{"compound": "Ga2V2O7", "space_group": "C2/c", "method": "r2SCAN+U and HSE06", "optical dielectric constant": 4.48, "ionic part of the relative permittivity": 11.9, "index of refraction (n)": 2.12, "birefringence": 0.261, "optical reflectivity at photon energies below E_g": 0.128, "electronic polarisability [Å³ per formula unit]": 16.8}
{"compound": "BaCuO2", "space_group": "Cmcm", "method": "DFT (r2SCAN)", "hull distance [meV per atom]": 0.0, "atomization energy per atom [eV atom⁻¹]": 4.77, "density ρ [g/cm3]": 5.87}